Formula & System & Functional & Share of the heat-carrying phonons' scattering that is by four-phonon collisions at 300 K by the Boltzmann equation in HSE06 [%] \\
\hline
A-site-ordered perovskite Sn$_{4}$Cu$_{3}$SrO$_{12}$ & temperature: 300 & HSE & 5.3 \\